{"formula": "amorphous mixed oxide of indium, gallium and zinc in the atomic proportions 4:1:1", "case": "In atom (bonded to 6 O at 2.06 to 2.43 Å) (the lower in coupling of 2 such), defect-free, melt-quenched sample 3", "xc": "HSE06 on r2SCAN geometries", "remark": "such values missed their lab check, which had only other elements; a learned potential made the glass", "quadrupole coupling C_Q of ¹¹⁵In [MHz]": -267}
{"formula": "Σ51 (1 1 10)[1-10] symmetric tilt grain boundary in bcc W", "xc": "DFT-PBEsol", "remark": "the same calculation in r2SCAN missed its lab check", "grain boundary energy [J/m²]": 2.195}
{"formula": "addition channel of the gas-phase WO2Cl2 + Si2H6 reaction leading to W(SiH3O)2Cl2", "xc": "ωB97X-D3(BJ)", "Hirshfeld charge on the W in the first reactant [e]": 0.78, "Si-Si distance (reacting bond in the second reactant) [Å]": 2.33, "Si-Si Mayer bond order (reacting bond in the second reactant)": 0.95, "Hirshfeld charge on the Si at the reaction site in the second reactant [e]": 0.2}
{"formula": "Langmuir–Hinshelwood step MoCl5* + B* → MoCl4* + BCl* on the (110) surface of Mo precovered with 23.2 B per nm²", "case": "cell cross-section 1.12 nm^2", "xc": "optB88-vdW//rev-vdW-DF2", "remark": "this method puts whole depositions too far uphill; an adsorbed state may be short-lived", "reaction energy (each species adsorbed separately) [eV]": -2.82}
{"formula": "perovskite SrTiO3 with 1 Mg for Ti and 2 Nb for Ti in 4 formula units", "case": "lowest arrangement found, stress-free, space group P1", "xc": "HSE06 on r2SCAN+rVV10 geometries", "remark": "not checked against measurements", "theoretical band gap [eV]": 3.31}
{"formula": "perovskite LaLuO3", "case": "(001) film at 0% biaxial strain, space group Pnma, pseudocubic axes a ≤ b", "xc": "DFT (LDA)", "remark": "the same calculation in r2SCAN+rVV10 missed its lab check; r2SCAN+rVV10 missed a lab check of how strain shifts anatase's soft mode", "soft-mode frequency along a [cm-1]": 132, "soft-mode frequency along b [cm-1]": 90, "soft-mode frequency along c [cm-1]": 132, "soft-mode share of the ionic permittivity along a": 0.21, "soft-mode share of the ionic permittivity along b": 0.40, "soft-mode share of the ionic permittivity along c": 0.21}
{"formula": "e + C2H3 → CH + CH2+ + 2e (dissociative ionization, gas phase)", "case": "parent molecule: vinyl radical", "xc": "B2GP-PLYP-D3(BJ)//ωB97X-D3(BJ)", "remark": "not checked against measurements", "thermochemical threshold energy at 0 K [eV]": 17.26}
{"formula": "H-covered 4H-SiC(0001)", "case": "reaction SiH4(g) + H* → SiH3* + H2(g) (exchange with a surface group; the molecule's Si atom gives one of its own H atoms to the leaving group, and takes the surface's) at a surface Si atom, 0.98 nm² cell", "xc": "r2SCAN+rVV10", "remark": "the saddle covers only part of the step", "zero-point correction to the activation barrier (from the adsorbed state) [eV]": -0.12, "zero-point correction to the transition-state energy (relative to the separated reactants) [eV]": -0.10}
{"formula": "O-vacancy defect in low-density a-InGaZnO4 (5.24 g cm⁻³)", "case": "168-atom model no. 3", "xc": "HSE06 + transition-state theory with r2SCAN prefactors", "remark": "a learned potential made the glass; not checked against measurements; corrected for the glass's own relaxation", "log10 of the defect's diffusivity in cm²/s (at 100 °C, Fermi level at the conduction band minimum, with trapping at charge 0)": -24.1, "log10 of the defect's diffusivity in cm²/s (at 200 °C, Fermi level at the conduction band minimum, with trapping at charge 0)": -18.8, "log10 of the defect's diffusivity in cm²/s (at 300 °C, Fermi level at the conduction band minimum, with trapping at charge 0)": -15.3, "log10 of the defect's diffusivity in cm²/s (at 400 °C, Fermi level at the conduction band minimum, with trapping at charge 0)": -13.0}
{"formula": "the product complex of the gas-phase ligand exchange TiF4 + AlH(CH3)2 → TiHF3 + Al(CH3)2F", "case": "singlet", "xc": "r2SCAN-D4//ωB97X-D3(BJ)", "remark": "not checked against measurements", "enthalpy at 298 K relative to the separated reactants [kJ/mol]": -108.0}
{"formula": "gas-phase reaction SnMe3(SiCl3) → SnMe3 + SiCl3", "xc": "PBE0-D3(BJ)", "Sn-Si distance to the leaving ligand in the reactant [Å]": 2.573, "total Wiberg-Mayer bond order to the leaving ligand": 0.84, "relaxed force constant of the bond that breaks [N/m]": 133, "Bader charge on the leaving ligand in the reactant [e]": -0.31, "electronic dissociation energy to unrelaxed fragments [kJ/mol]": 298}
{"formula": "tetragonal BaNi2As2", "case": "crystal structure from r2SCAN", "xc": "LAK + Boltzmann transport with a constant mean free path", "remark": "not checked against measurements", "transverse orbital magnetoresistance Δρ/ρ (averaged over three axes, with field times mean free path at 100 T nm) [%]": 1.1, "transverse orbital magnetoresistance Δρ/ρ (averaged over three axes, with field times mean free path at 1000 T nm) [%]": 36, "longitudinal orbital magnetoresistance Δρ/ρ (averaged over three axes, with field times mean free path at 100 T nm) [%]": 0.26, "longitudinal orbital magnetoresistance Δρ/ρ (averaged over three axes, with field times mean free path at 1000 T nm) [%]": 9.7}